Computed values

r2SCAN on HSE06 geometries gives a S substitutional on N neighboring a C substitutional on N in cubic BN (charge +1, spin 1/2, about Cs symmetry, nucleus: B with 2 N at 1.52 Å, 1 C at 1.57 Å and 1 S at 1.81 Å, 1.57 Å from the atom with the most spin) (remark: in a test radical the isotropic part was over 25% off the all-electron value) an a_iso(¹¹B) of 13.8 MHz and a b(¹¹B) (A∥ = a + 2b) of 5.14 MHz.
PBEsol on HSE06 geometries gives a Ge substitutional neighboring a B substitutional in diamond (C) (charge 0, spin 1/2, about C3v symmetry, nucleus: B with 3 C at 1.54 Å and 1 Ge at 1.86 Å, part of the defect and with the most spin) an a_iso(¹¹B) of 26.1 MHz, a b(¹¹B) (A∥ = a + 2b) of 21.4 MHz, a ¹¹B quadrupolar coupling constant CQ of 1.81 MHz and a Voronoi spin population of the atom of 0.243 electrons.